transition-state theory on r²SCAN+rVV10 (no better than guessing on published processes) predicts that the initial uptake of bis(diethylamino)silane after the inhibitor (dimethylamino)trimethylsilane (100 Pa; a full layer wherever it stays) on Cu(111) (bare) versus SiOCH, represented by methylated amorphous SiO2 with 2.8 Si–CH3 and 1.4 OH per nm² (partial pressure of the precursor: 10 Pa) (remark: this method missed its lab check on sticking probabilities; first steps on ideal surfaces, not a film's selectivity; one patch of a glass that a learned potential made; the slab may have a lower form; this approach missed its lab check on selectivity; uptake on Cu(111) may be too high; uptake on SiOCH is rough) has a log10 of the uptake rate ratio of Cu(111) to SiOCH at 150 °C of 12.8, a log10 of the uptake rate ratio of Cu(111) to SiOCH at 250 °C of 11.8 and a log10 of the uptake rate ratio of Cu(111) to SiOCH at 350 °C of 11.1.